r2SCAN+rVV10 gives AsS2 (P21) (at 600 K) a frequency below which heat is carried in 100 nm grains (50%) of 36 cm-1 and a frequency below which heat is carried in 100 nm grains (90%) of 67 cm-1.
r2SCAN+rVV10 gives InOCl (Pmmn, no. 59) (for T = 300 K) a frequency below which heat is carried in 100 nm grains (50%) of 89 cm-1 and a frequency below which heat is carried in 100 nm grains (90%) of 351 cm-1.
r2SCAN+rVV10 gives Ba2SrTe3 (P-3m1, no. 164) (for T = 600 K) a frequency below which heat is carried in 100 nm grains (50%) of 54 cm-1 and a frequency below which heat is carried in 100 nm grains (90%) of 88 cm-1.
r2SCAN+rVV10 predicts that TiSnS3 (Pnma, no. 62) (for T = 300 K) has a frequency below which heat is carried in 100 nm grains (50%) of 62 cm-1 and a frequency below which heat is carried in 100 nm grains (90%) of 170 cm-1.
DFT (r2SCAN) predicts that ordered Sr0.25Ca0.75O (Pm-3m, no. 221) (for T = 300 K) has a frequency below which heat is carried in 100 nm grains (50%) of 112 cm-1 and a frequency below which heat is carried in 100 nm grains (90%) of 270 cm-1.
DFT (r2SCAN) gives ZnBeSe2 (I-42d, no. 122) (for T = 300 K) a frequency below which heat is carried in 100 nm grains (50%) of 70 cm-1 and a frequency below which heat is carried in 100 nm grains (90%) of 174 cm-1.
DFT (r2SCAN) gives AgAlGeS4 (I-4, no. 82) (for T = 600 K) a frequency below which heat is carried in 100 nm grains (50%) of 38 cm-1 and a frequency below which heat is carried in 100 nm grains (90%) of 117 cm-1.
DFT (r2SCAN) predicts that CaGaF5 (C2/c, no. 15) (for T = 300 K) has a frequency below which heat is carried in 100 nm grains (50%) of 92 cm-1 and a frequency below which heat is carried in 100 nm grains (90%) of 308 cm-1.
r2SCAN+U predicts that VSiO(PO4)2 (P4/ncc, no. 130) (for T = 600 K) has a frequency below which heat is carried in 100 nm grains (50%) of 66 cm-1 and a frequency below which heat is carried in 100 nm grains (90%) of 594 cm-1.
DFT (r2SCAN) predicts that TiRhAs (F-43m) (at 300 K) has a frequency below which heat is carried in 100 nm grains (50%) of 109 cm-1 and a frequency below which heat is carried in 100 nm grains (90%) of 190 cm-1.
DFT (r2SCAN) gives MgO (P6_3mc, no. 186) (for T = 300 K) a frequency below which heat is carried in 100 nm grains (50%) of 213 cm-1 and a frequency below which heat is carried in 100 nm grains (90%) of 393 cm-1.
DFT (r2SCAN) gives TlCuAsO4 (C2/c, no. 15) (for T = 600 K) a frequency below which heat is carried in 100 nm grains (50%) of 61 cm-1 and a frequency below which heat is carried in 100 nm grains (90%) of 398 cm-1.
DFT (r2SCAN) predicts that NbCoGe (F-43m, no. 216) (for T = 600 K) has a frequency below which heat is carried in 100 nm grains (50%) of 153 cm-1 and a frequency below which heat is carried in 100 nm grains (90%) of 228 cm-1.
r2SCAN+U predicts that ZnCoF4 (P2_1/c, no. 14) (for T = 300 K) has a frequency below which heat is carried in 100 nm grains (50%) of 94 cm-1 and a frequency below which heat is carried in 100 nm grains (90%) of 224 cm-1.
DFT (r2SCAN) gives Zn2(SeO3)F2 (Pnma, no. 62) (for T = 300 K) a frequency below which heat is carried in 100 nm grains (50%) of 60 cm-1 and a frequency below which heat is carried in 100 nm grains (90%) of 224 cm-1.
r2SCAN+U gives ferrobustamite (Ca5FeSi6O18) (for T = 300 K) a frequency below which heat is carried in 100 nm grains (50%) of 75 cm-1 and a frequency below which heat is carried in 100 nm grains (90%) of 401 cm-1.
r2SCAN+rVV10 gives CdSe (R3m) (at 300 K) a frequency below which heat is carried in 100 nm grains (50%) of 38 cm-1 and a frequency below which heat is carried in 100 nm grains (90%) of 104 cm-1.
r2SCAN+U gives SrCoP2O7 (P2_1/c, no. 14) (for T = 600 K) a frequency below which heat is carried in 100 nm grains (50%) of 60 cm-1 and a frequency below which heat is carried in 100 nm grains (90%) of 182 cm-1.
r2SCAN+rVV10 predicts that Rb2CoFeS4 (Fddd, no. 70) (for T = 300 K) (remark: These force constants put the top of the spectrum at 394 cm⁻¹, where frozen waves give 440, so the fit is doubtful) has a frequency below which heat is carried in 100 nm grains (50%) of 52 cm-1 and a frequency below which heat is carried in 100 nm grains (90%) of 185 cm-1.
r2SCAN+U gives TiTaV2O6 (P1, no. 1) (for T = 600 K) a frequency below which heat is carried in 100 nm grains (50%) of 82 cm-1 and a frequency below which heat is carried in 100 nm grains (90%) of 219 cm-1.
DFT (r2SCAN) predicts that BaSbF5 (Pbcm, no. 57) (for T = 300 K) has a frequency below which heat is carried in 100 nm grains (50%) of 37 cm-1 and a frequency below which heat is carried in 100 nm grains (90%) of 305 cm-1.
r2SCAN+rVV10 predicts that CsNdHgSe3 (Cmcm, no. 63) (for T = 300 K) has a frequency below which heat is carried in 100 nm grains (50%) of 35 cm-1 and a frequency below which heat is carried in 100 nm grains (90%) of 91 cm-1.
r2SCAN+U predicts that farringtonite-type Co3(PO4)2 (for T = 300 K) has a frequency below which heat is carried in 100 nm grains (50%) of 72 cm-1 and a frequency below which heat is carried in 100 nm grains (90%) of 176 cm-1.
r2SCAN+U gives MnGe(BO3)2 (R-3, no. 148) (for T = 600 K) a frequency below which heat is carried in 100 nm grains (50%) of 118 cm-1 and a frequency below which heat is carried in 100 nm grains (90%) of 335 cm-1.
r2SCAN+rVV10 predicts that BaV2O2F8 (P-1, no. 2) (for T = 300 K) has a frequency below which heat is carried in 100 nm grains (50%) of 54 cm-1 and a frequency below which heat is carried in 100 nm grains (90%) of 576 cm-1.
DFT (r2SCAN) predicts that briartite (Cu2FeGeS4) (for T = 300 K) has a frequency below which heat is carried in 100 nm grains (50%) of 56 cm-1 and a frequency below which heat is carried in 100 nm grains (90%) of 123 cm-1.
DFT (r2SCAN) gives HgBeS2 (Pna21) (at 600 K) a frequency below which heat is carried in 100 nm grains (50%) of 52 cm-1 and a frequency below which heat is carried in 100 nm grains (90%) of 241 cm-1.
r2SCAN+rVV10 gives TlRe3Se4Cl2 (P-1, no. 2) (for T = 300 K) a frequency below which heat is carried in 100 nm grains (50%) of 26 cm-1 and a frequency below which heat is carried in 100 nm grains (90%) of 165 cm-1.
DFT (r2SCAN) gives γ-Li2BeSiO4 (for T = 600 K) a frequency below which heat is carried in 100 nm grains (50%) of 113 cm-1 and a frequency below which heat is carried in 100 nm grains (90%) of 343 cm-1.
r2SCAN+rVV10 predicts that TlErS2 (R-3m) (at 300 K) has a frequency below which heat is carried in 100 nm grains (50%) of 83 cm-1 and a frequency below which heat is carried in 100 nm grains (90%) of 197 cm-1.
r2SCAN+rVV10 predicts that Sr3Bi2 (R-3, no. 148) (for T = 300 K) has a frequency below which heat is carried in 100 nm grains (50%) of 32 cm-1 and a frequency below which heat is carried in 100 nm grains (90%) of 82 cm-1.
r2SCAN+rVV10 predicts that LaZnSbS (R-3m, no. 166) (for T = 300 K) has a frequency below which heat is carried in 100 nm grains (50%) of 48 cm-1 and a frequency below which heat is carried in 100 nm grains (90%) of 110 cm-1.